Computed values

According to DFT-r2SCAN, CuBe6 [R-3] (spin-orbit: if heavy) has an Allen-Dynes logarithmic average frequency ωln (r2SCAN, any SOC correction included) of 35.8 meV, a clean-limit λL (r2SCAN, SOC-corrected where applicable) of 35 nm, an intrinsic coherence length ξ0 (r²SCAN, SOC-corrected where applicable) of 8243 nm and a product λ⟨ω²⟩ of EPC constant and mean square phonon frequency in r2SCAN, with any SOC correction of 784 meV².